Calculated properties

crystal; space group; case; functional; substitutional energy [eV]
Cr₂WTiN₂; No. 99; C dopant on a N site (next to 1 Cr, 1 Ti and 4 W), 1 in every 8 substituted; r2SCAN+rVV10; 0.89
HgAg₂GeS₄; No. 121; Se dopant on a S site, 1 in every 16 substituted; r2SCAN+rVV10; 0.24